Calculated properties

At the r2SCAN + spin-orbit coupling level, Rb2AgBrF8 (Immm) shows a r²SCAN energy gap with spin-orbit interaction of 1.48 eV.
According to r2SCAN + spin-orbit coupling, stibiocolumbite (NbSbO₄) has a r²SCAN energy gap with spin-orbit interaction of 2.96 eV. Measurements on it find a band gap of 3.12 eV (powder).
At the r2SCAN + spin-orbit coupling level, PdK₂TeS (Imm2, No. 44) shows a r²SCAN energy gap with spin-orbit interaction of 0.92 eV.
At the r2SCAN + spin-orbit coupling level, HgSn2I4 (R-3m) shows a r²SCAN energy gap with spin-orbit interaction of 1.64 eV.
According to r2SCAN + spin-orbit coupling, Ag₂KAsSe₃S (Cm, No. 8) has a r²SCAN energy gap with spin-orbit interaction of 0.67 eV.
At the r2SCAN + spin-orbit coupling level, W₂Zn₂SrRa₃O₁₂ (R3m, No. 160) shows a r²SCAN energy gap with spin-orbit interaction of 3.33 eV.
At the r2SCAN + spin-orbit coupling level, CuRhSnS4 (Imma) shows a r²SCAN energy gap with spin-orbit interaction of 0.85 eV.
According to r2SCAN + spin-orbit coupling, CsAcC₂O₆ (C2/c, No. 15) has a r²SCAN energy gap with spin-orbit interaction of 5.20 eV.
According to r2SCAN + spin-orbit coupling, In₂ZnGeN₄ (I-42m, No. 121) has a r²SCAN energy gap with spin-orbit interaction of 0.77 eV.
According to r2SCAN + spin-orbit coupling, Sr2P6O17 (P21) has a r²SCAN energy gap with spin-orbit interaction of 6.30 eV.
At the r2SCAN + spin-orbit coupling level, spurrite Ca₅Si₂O₁₁C shows a r²SCAN energy gap with spin-orbit interaction of 5.33 eV.
At the r2SCAN + spin-orbit coupling level, PbCa₂TeO₆ (R3, No. 146) shows a r²SCAN energy gap with spin-orbit interaction of 2.99 eV.
At the r2SCAN + spin-orbit coupling level, K2AgRhF6 (Fm-3m) shows a r²SCAN energy gap with spin-orbit interaction of 1.90 eV.
According to r2SCAN + spin-orbit coupling, C₈H₁₂ClN₃O₃S (P2₁, No. 4) has a r²SCAN energy gap with spin-orbit interaction of 3.12 eV.
According to r2SCAN + spin-orbit coupling, the potassium silver lead fluoride K₂Ag₂PbF₆ (C2/m, No. 12) has a r²SCAN energy gap with spin-orbit interaction of 3.02 eV.
At the r2SCAN + spin-orbit coupling level, GaLiSiF₆ (P312, No. 149) shows a r²SCAN energy gap with spin-orbit interaction of 5.04 eV.